Compound & Symmetry & System & Method & Remark & Transverse orbital magnetoresistance Δρ/ρ (averaged over three axes, with field times mean free path at 100 T nm) [%] & Transverse orbital magnetoresistance Δρ/ρ (averaged over three axes, with field times mean free path at 1000 T nm) [%] & Longitudinal orbital magnetoresistance Δρ/ρ (averaged over three axes, with field times mean free path at 100 T nm) [%] & Longitudinal orbital magnetoresistance Δρ/ρ (averaged over three axes, with field times mean free path at 1000 T nm) [%] \\
\hline
Zr9Ni11 & I4/m, no. 87 & r2SCAN structure & LAK + Boltzmann transport with a constant mean free path & not checked against measurements & 4.5 & 110 & 2.2 & 31 \\
NiAs-type PtSb & P63/mmc & r2SCAN structure & LAK + Boltzmann transport with a constant mean free path & not checked against measurements & 1.8 & 39 & 0.57 & 11 \\
α-tungsten diphosphide & - & r2SCAN structure, axes b < c < a & HSE06 + Boltzmann transport with a constant mean free path & not checked against measurements & 1.3 & 51 & 0.42 & 11 \\
ScNi4Sn & F-43m, no. 216 & r2SCAN structure & r²SCAN + spin-orbit coupling + Boltzmann transport with a constant mean free path & not checked against measurements & 2.0 & 42 & 1.1 & 19 \\
full-Heusler Ni2HfSn & - & r2SCAN structure & HSE06 + Boltzmann transport with a constant mean free path & not checked against measurements & 0.71 & 44 & 0.15 & 2.1 \\
YNb6Sn6 & P6/mmm, no. 191 & r2SCAN structure & HSE06 + Boltzmann transport with a constant mean free path & not checked against measurements & 4.6 & 54 & 2.0 & 19 \\
ScCu4In & F-43m, no. 216 & r2SCAN structure & PBEsol + Boltzmann transport with a constant mean free path & not checked against measurements & 2.8 & 160 & 0.24 & 3.8 \\
Zr2NiP & P21/m, no. 11 & r2SCAN structure, axes b < a < c & r²SCAN + Boltzmann transport with a constant mean free path & not checked against measurements & 1.5 & 40 & 0.63 & 16 \\
YPb2 & Cmcm & r2SCAN structure, axes c < a < b & r²SCAN + Boltzmann transport with a constant mean free path & not checked against measurements & 2.8 & 59 & 1.5 & 28 \\
BaMg2Ge2 & I4/mmm, no. 139 & r2SCAN structure & PBEsol + Boltzmann transport with a constant mean free path & not checked against measurements & 2.8 & 86 & 0.94 & 12 \\
NbNi3 & Pmmn, no. 59 & r2SCAN structure, axes a < c < b & PBEsol + Boltzmann transport with a constant mean free path & not checked against measurements & 0.98 & 33 & 0.42 & 11 \\
La2Al3Ge4 & Cmce, no. 64 & r2SCAN structure, axes a < c < b & HSE06 + Boltzmann transport with a constant mean free path & not checked against measurements & 2.7 & 57 & 1.2 & 20 \\